First-principles data

- ScPt2Cd (P4/mmm): GGA-PBEsol density of states within about 0.2 eV of the Fermi energy 0.284 states/eV per atom, average Fermi velocity 7.396 10⁵ m/s, Voigt–Reuss–Hill shear modulus 48.70 GPa, aggregate Young's modulus Y (VRH) 132.6 GPa, elastic stiffness c11 189.9 GPa, elastic stiffness c12 169.0 GPa
- Y₃Lu₃Ta₂O₁₄ (yttrium lutetium tantalum oxide) (C2, monoclinic), +2.4% [010]/[001] shear strain: GGA-PBEsol calculated min. direct gap 3.554 eV
- C₆H₁₁F₆N₂P (P2₁/c, monoclinic): HSE06+D3(BJ) average electron effective mass 3.37 m0
- VSn₃Se₈ (vanadium tin selenide) (P3̄m1, trigonal), (0001)-plane biaxial strain: -0.75%: rev-vdW-DF2 volume 24.5 Å³/atom
- NaLi2AcBi2 (P-3m1): SCAN volume 27.0 Å³/atom
- Ni-Cu-In compound Ni₅Cu₃In₄ (P3m1, trigonal), pressure: 4 GPa: r²SCAN volume 13.6 Å³/atom
- CdAsP (C2): BEEF-vdW calculated E_gap 0.45 eV
- Mg-Tl-Al compound Mg₂TlAl₂ (P2/m, monoclinic): TM (remark: doubtful) density of states within about 0.2 eV of the Fermi energy 0.357 states/eV per atom
- molybdenum (Im3̄m, cubic), uniaxial strain ε = +1.2% along [001]: SG4 density of states within about 0.2 eV of the Fermi energy 0.611 states/eV per atom, average Fermi velocity 7.962 10⁵ m/s, energy relative to the unstrained structure 2.923 meV per atom, uniaxial stress σ (positive in tension) 5.035 GPa
- C28H14O6 (P21/c): r²SCAN+D3(BJ) (remark: doubtful: it includes the strain energy of another functional's geometry) E_f -0.25 eV atom⁻¹
- PuCo2Si2 (Fmmm): PBEsol+SOC net magnetic moment μ 0.00 Bohr magnetons per atom
- YRh4Si6 (I-42m): vdW-DF-cx density of states within about 0.4 eV of the Fermi energy 0.313 states/eV per atom
- Ta-W-Mn compound Ta₅WMn₄ (P4/mmm, tetragonal), pressure: 3 GPa: r²SCAN volumetric strain -1.162 %
- NiWSe₄ (nickel tungsten selenide) (P2/c, monoclinic), uniaxial strain ε = -1.5% along [100]: r²SCAN volume 19.2 Å³/atom
- Mn-Ga compound Mn₅Ga (Cmmm, orthorhombic): GGA-PBEsol density of states within about 0.2 eV of the Fermi energy 0.990 states/eV per atom, spin polarization around the Fermi energy 38.67 %, Voigt–Reuss–Hill shear modulus 100.9 GPa, aggregate Young's modulus Y (VRH) 263.2 GPa, largest local spin magnetic moment μ_spin 2.636 μ_B, ν_H 0.305
- Cu-Pt compound Cu₅Pt₃ (P4/mmm, tetragonal): DFT-LDA density of states within about 0.2 eV of the Fermi energy 0.578 states/eV per atom
- Ca4MgTe5 (R-3m), at 3 GPa: GGA-PBEsol volume 28.3 Å³/atom
- Ni3IrPt4 (I4/mmm): SevenNet-l3i5 (machine-learned potential) E_f -0.05 eV atom⁻¹
- Ca₃La₆BC₂Pb₃ (C2/m, monoclinic): MACE-MPA-0 (machine-learned potential) bulk modulus B 56 GPa
- NbSnPtSe₆ (niobium tin platinum selenide) (R3, rhombohedral): r²SCAN density of states within about 0.2 eV of the Fermi energy 0.396 states/eV per atom
- Cd2Hg2Se3S (Pm): HSE E_f -0.51 eV atom⁻¹
- SrCaPt6In4 (P6/mmm): HISS calculated E_gap 0.00 eV
- MgSnZn₄O₆ (magnesium tin zinc oxide) (P3, trigonal): SevenNet-l3i5 (machine-learned potential) lowest optical phonon frequency at Γ (imaginary shown as negative) 83.41 cm-1
- TiNb₆Ge (titanium niobium germanide) (Amm2, orthorhombic): MACE-MPA-0 (machine-learned potential) Voigt–Reuss–Hill shear modulus 39.66 GPa, aggregate Young's modulus Y (VRH) 110.4 GPa, ν_H 0.392, speed of sound (longitudinal, polycrystalline) 5.275 km/s, aggregate shear-wave velocity V_S 2.223 km/s, elastic Debye temperature θ_D 288.1 K
- MgMn₂C (magnesium manganese carbide) (R3m, rhombohedral): r²SCAN elastic stiffness c12 75.27 GPa, elastic stiffness c13 31.32 GPa, elastic stiffness c33 197.7 GPa, elastic stiffness c44 62.78 GPa, largest local spin magnetic moment μ_spin 2.609 μ_B, ν_H 0.203
- C4H7N3Te2 (P21/c): DFT-LDA (remark: doubtful: the cells may differ in a second way, such as a distortion that only some of them made, so their differences needn't come from the stated change) calculated min. direct gap 0.624 eV
- LuCuHgAs₂ (lutetium copper mercury arsenide) (P3m1, trigonal): GGA-PBEsol volume 21.3 Å³/atom
- IrAsTe (Pca2₁, orthorhombic), uniaxial strain ε = -0.75% along [010]: HSE unit-cell edge length a 6.174 Å, b-axis length 6.128 Å, c lattice constant 6.174 Å, density ρ 11.22 g cm⁻³, average distance from each atom to its closest neighbor 2.517 Å, shortest Te–neighbor distance in the first coordination shell 2.593 Å; vs expt.: unstrained IrAsTe (pyrite type, Pa-3): density 11.19 g/cm³ (298 K, X-ray density)
- LaTiNO₂ (Pmma, orthorhombic): r²SCAN (remark: doubtful: two programs disagree under PBEsol) average electron effective mass 0.50 m0
- AsP₃ (R3m, rhombohedral), (0001)-plane biaxial strain: -1.5%: r²SCAN+D3(BJ) reflectance (589 nm) 31.75 %, real refractive index (589 nm) 3.516, k at 589 nm 0.461, real refractive index (193 nm) 1.645, k at 193 nm 2.335
- Ru4NiAl5 (C2/m), +1.5% uniaxial strain along [010]: r²SCAN unit-cell edge length a 12.52 Å, b-axis length 4.251 Å, c lattice constant 5.105 Å, density ρ 7.595 g cm⁻³, average distance from each atom to its closest neighbor 2.529 Å, shortest Al–neighbor distance in the first coordination shell 2.515 Å
- ZrTi4Se10 (P-3m1), at 1 GPa: optB86b-vdW density of states within about 0.4 eV of the Fermi energy 0.380 states/eV per atom